{"compound": "Al4W", "space_group": "Cm, #8", "system": "XPS W 4f7/2 signal", "method": "DFT-HSE06", "binding energy relative to the Fermi level [eV]": 30.00}
{"compound": "Zn3Ti3N", "space_group": "Fd-3m, #227", "system": "XPS Zn 2p signal, reference: zinc, in space group 194", "method": "DFT-r2SCAN", "binding energy relative to the Fermi level [eV]": 1021.39, "core-electron binding energy shift (ΔCEBE) [eV]": -0.41, "initial-state BE shift [eV]": -0.14, "screening correction to the initial-state core-level shift [eV]": -0.26}
{"compound": "L12 Pt3Co", "system": "XPS Co 2p signal, reference: CoTe2, in space group 164", "method": "DFT-r2SCAN", "binding energy relative to the Fermi level [eV]": 778.65, "core-electron binding energy shift (ΔCEBE) [eV]": 0.59, "initial-state BE shift [eV]": 1.08, "screening correction to the initial-state core-level shift [eV]": -0.48}
{"compound": "Al2Ta3C", "space_group": "P4132, #213", "system": "XPS Ta 4f7/2 signal", "method": "DFT-HSE06", "binding energy relative to the Fermi level [eV]": 22.51}